DFT results

## Ru4Ge3Sn (space group R3), (0001)-plane biaxial strain: +1.6%
DFT-PBE results
cell volume per atom: 15.7 Å³ per atom